Calculated properties

bare Pt(111) substrate, ordered monolayer of the carboxylic acid C7H6O2 (R-COOH → RCOO* + ½ H2, R = phenyl), 5 molecules per nm², 2 per cell
functional: optB88-vdW on rev-vdW-DF2 geometries
remark: not checked against measurements
reaction energy per molecule (from the uncoated surface and the gas, negative if favourable): -0.84 eV

additional titanium atom in the amorphous Ga$_{2}$O$_{3}$ matrix, charge +4, Fermi level at mid-gap, mean over cells' lowest sites
functional: PBEsol on r2SCAN geometries
remark: not checked against measurements; a learned potential made the glass
solution energy (against bulk Ti): -6.75 eV
solution energy (against a free Ti atom): -12.57 eV

O-centered Hf₂O dangling bond near the monolayer WS$_{2}$–amorphous HfO$_{2}$ interface after H addition, 1.2 Å into the amorphous HfO2 from interface 2
functional: HISS
remark: one site in one model; a lower structure may be missing; not checked against measurements
binding energy (positive if bound) relative to a free H atom (charge 0 before and after): 5.23 eV
binding energy (positive if bound) relative to a free H atom (Fermi level at mid-gap of monolayer WS2): 3.98 eV
binding energy (positive if bound) relative to a free H atom (Fermi level at the CBM of monolayer WS2): 2.90 eV

reaction Ir(MeCp)(cod)* → Ir(cyclo[CCH2CH2CHCHCH2CH2CH])(MeCp)* + H* on Ir(111) precovered with 3.7 N per nm², 1.61 nm² cell, cod: 1,5-cyclooctadiene
functional: optB88-vdW//rev-vdW-DF2
remark: the same calculation in rev-vdW-DF2 missed its lab check on clean surfaces' barriers
activation barrier from the adsorbed reactant: 0.72 eV

H loss from CH$_{3}$CHCHC* to give CH$_{2}$CHCHC* and H* on the Si-terminated (210) facet of HfSi (axis convention b < c < a)
functional: rev-vdW-DF2
remark: this method missed its lab check
activation barrier from the adsorbed reactant: 0.86 eV

wurtzite GaN co-doped with Mg (12.5% of cation sites) and W (4.17% of cation sites), stress-free, one quasi-random Ga40Mg6W2N48 cell
functional: r2SCAN meta-GGA
remark: the same calculation in HSE06 missed its lab check
calculated band gap (counting any defect levels): 1.7 eV

gaseous Sc(NMe2)3, name: tris(dimethylamido)scandium
functional: G0W0@ωB97X-D3(BJ)//ωB97X-D3(BJ)
remark: not checked against measurements
binding energy of occupied level 7 (counted from the highest, with levels of like energy grouped): 13.5 eV
binding energy of occupied level 8 (counted from the highest, with levels of like energy grouped): 14.6 eV
binding energy of occupied level 9 (counted from the highest, with levels of like energy grouped): 15.1 eV
binding energy of occupied level 10 (counted from the highest, with levels of like energy grouped): 15.7 eV
binding energy of occupied level 11 (counted from the highest, with levels of like energy grouped): 19.5 eV
binding energy of occupied level 12 (counted from the highest, with levels of like energy grouped): 22.5 eV

zinc-blende gallium phosphide (F$\bar{4}$3m), S-N pair ($\mathrm{S_{P}}$–$\mathrm{N_{P}}$), charge 0, spin 1/2, about Cs symmetry, nucleus: S with 4 Ga at 2.40 to 2.59 Å, part of the defect, 2.59 Å from the atom with the most spin
functional: PBEsol on HSE06 geometries
remark: this charge is never the stable one; the isotropic part lacks core polarization
isotropic ³³S hyperfine coupling a: 70.2 MHz
axial ³³S hyperfine coupling b (A∥ = a + 2b): 1.82 MHz

reaction Mo(cyclo[C(CHCH3)CHCHCHCHCH])(PhEt)* → Mo(PhEt)* + cyclo[C(CHCH3)CHCHCHCHCH]* on Mo(111), PhEt: ethylbenzene
functional: harmonic transition-state theory on RPBE//rev-vdW-DF2
remark: an adsorbate's ring lies on the surface, and has nearly left its metal; the barrier may be too low, as DFT didn't follow the whole path
log10 of the forward rate constant in s⁻¹ (200 °C): 8.2
log10 of the forward rate constant in s⁻¹ (300 °C): 9.0
log10 of the forward rate constant in s⁻¹ (400 °C): 9.6

antiferrodistortive strontium titanate, Rh substitutional on Ti, net spin 1 μB at charge 0 and 0 μB at charge -1
functional: HISS
remark: depends on the cell's size; may include a distortion of the host itself; such values missed their lab check
vertical emission energy if radiative (electron capture at charge 0): 1.54 eV
vertical photoionization energy (electron release from charge -1): 3.42 eV
vertical emission energy if radiative (hole capture at charge -1): 0.64 eV
vertical photoionization energy (hole release from charge 0): 2.52 eV

Ru(0001) covered by a quarter monolayer of hcp-hollow O in a (2×2) structure, band of the C-H stretch of CH2 bonded to C and Ru (the lower in wavenumber of 2 such; one mode per cell) at the reacting site after the step Pt(MeCp)Me3 → C9H15Pt* + H* (Pt(MeCp)Me3 dissociates at a C-H bond of the ring's methyl), 1.0 nm² cell
functional: DFT (PBEsol)
remark: the product may have lower forms
mean length of the stretching bonds: 1.114 Å

alpha-alumina, F-C pair ($\mathrm{F_{O}}$–$\mathrm{C_{Al}}$), charge +3, spin 1/2, about C1 symmetry, nucleus: O with 3 Al at 1.88 to 2.00 Å, with the most spin
functional: HSE06 hybrid DFT
principal ¹⁷O hyperfine value (smallest in size): 65.6 MHz
principal ¹⁷O hyperfine value (middle in size): 65.9 MHz
principal ¹⁷O hyperfine value (largest in size): -289 MHz
core-polarization part of the isotropic ¹⁷O hyperfine coupling: 99.5 MHz

rutile germanium dioxide, Cr substitutional on Ge, net spin 2 μB at charge 0 and 3 μB at charge -1
functional: r2SCAN meta-GGA
remark: this method missed its lab check
transition level above valence band (0/-1): 1.12 eV
transition level below conduction band (0/-1): 1.38 eV

amorphous oxide of In and Zn in the atomic ratio 1:5, Zn atom (bonded to 4 O; 2.60 Å from the defect) at interstitial H (charge +1; as a hydroxyl; nearest metals Zn at 2.3 Å, Zn at 2.3 Å, Zn at 2.6 Å, Zn at 2.6 Å and Zn at 2.7 Å)
functional: LAK on r2SCAN geometries
remark: such values missed their lab check; a learned potential made the glass
quadrupole coupling C_Q of ⁶⁷Zn: 17.6 MHz

amorphous InGaZnO4 with 6.9 OH per nm², band of the skeletal bend at C bonded to three C and N (mixed with the skeletal bend at SiH2 bonded to N and O; the 3rd highest in wavenumber of 3 such; one mode per cell) at the reacting site before the step O-H* + O-SiH2(NHtBu)* → (O)2SiH2* + tBuNH2 (earlier: SiH2(NHtBu)2 binds at O-H and loses NHtBu as tBuNH2), 1.2 nm² cell
functional: rev-vdW-DF2
remark: not checked against measurements; one small patch, and a learned potential made the glass
infrared intensity (per cell, field normal to the surface): 0.0 km/mol

amorphous oxide of In and Ga in the atomic ratio 1:2, In atom (bonded to 6 O; to 5 O without the defect; 2.67 Å from the defect) at an O vacancy (charge 0; the missing O was bonded to 2 In and 1 Ga; nearest metals Ga at 1.6 Å, In at 1.7 Å, In at 2.7 Å, In at 2.9 Å and Ga at 3.4 Å)
functional: HSE06 on r2SCAN geometries
remark: such values missed their lab check, which had only other elements; a learned potential made the glass
quadrupole coupling C_Q of ¹¹⁵In: -334 MHz

HBr* → Br* + H*, MoSi$_{2}$(110) (tetragonal polymorph), Mo/Si-terminated
functional: RPBE//rev-vdW-DF2
remark: not checked against measurements
reaction energy (each species adsorbed separately): -1.19 eV

ceria (CeO2) (Fm-3m), interstitial B
functional: r2SCAN meta-GGA
distance from the B atom to its nearest neighbour, O (charge +3): 1.37 Å
distance from the B atom to its nearest neighbour, O (charge +2): 1.37 Å

germanium (100)-(2×1) with a single chlorine on each dimer atom, after 1.6 Cl per nm² are replaced by fluorine, removal of one surface atom as GeF(g), 1.28 nm² cell
functional: RPBE//r2SCAN+rVV10
remark: not checked against measurements; an upper bound
removal energy (at the easiest site found, with any ligands taken from the surface): 3.24 eV

Pd2In (Pnma), (001) top surface, current in that plane and perpendicular to [010], single crystal with fully diffuse surfaces
functional: r2SCAN + a Boltzmann size-effect model
remark: not checked against measurements; its bulk resistivity comes from a calculation that missed its lab check
thin-film resistivity at 295 K (5 nm thick): 56.8 μΩ cm
thin-film resistivity at 295 K (10 nm thick): 40.6 μΩ cm
thin-film resistivity at 295 K (20 nm thick): 31.7 μΩ cm

O/Rh(110) (single adatom)
functional: RPBE
remark: not checked against measurements
adsorption energy from the free atom (negative if bound): -4.818 eV

amorphous InGaZnO_x (In/Ga/Zn molar ratio 5/1/6), O atom (neighbours In at 2.11 Å (which has 5 O), In at 2.16 Å (5 O), In at 2.19 Å (6 O), Zn at 2.19 Å (5 O)), defect-free, quenched sample 5, 1 eV broadening, energy scale calibrated to ZnO's measured peak
functional: LAK with a full core hole on r2SCAN geometries
remark: not checked against measurements; a learned potential made the glass
peak cross-section of the O K-edge absorption (1st of 2 peaks): 1.30 Mb
peak cross-section of the O K-edge absorption (2nd of 2 peaks): 0.65 Mb

HfSiO4 (I41/amd), Al on Si's site next to Si on Hf's site, charge -2, spin 1/2, about C1 symmetry, nucleus: O with 1 Si at 1.60 Å and 1 Hf at 2.14 Å, 2.42 Å from the atom with the most spin
functional: r2SCAN on HSE06 geometries
remark: in a test radical the isotropic part was over 25% off the all-electron value
isotropic ¹⁷O hyperfine coupling a: -96.5 MHz
axial ¹⁷O hyperfine coupling b (A∥ = a + 2b): -7.45 MHz

wurtzite GaN (P63mc), Fe on Ga's site next to interstitial F, net spin 4 μB at charge 0 and 5 μB at charge -1
functional: DD-r2SCAN
remark: the same atoms are lower as another defect
transition level above valence band (0/-1): 1.05 eV
transition level below conduction band (0/-1): 2.64 eV